Computed values

| Crystal | System | Functional | Remark | Log10 of the uptake rate on W(110) over that on Si3N4 (400 °C) |
|---|---|---|---|---|
| bare W(110) versus amorphous Si3N4 with 4.3 NH2 and 4.3 NH per nm² | initial uptake of MoCl5 after the inhibitor acetic acid (100 Pa; a full layer wherever it stays), precursor at 10 Pa | transition-state theory on optB88-vdW//r2SCAN+rVV10 (no better than guessing on published processes) | r2SCAN+rVV10 missed its lab check on sticking probabilities; first steps on ideal surfaces, not a film's selectivity; one patch of a glass that a learned potential made; the slab has a lower form; this approach missed its lab check on selectivity; uptake on Si3N4 is rough; uptake on W(110) may be too low | -12.8 |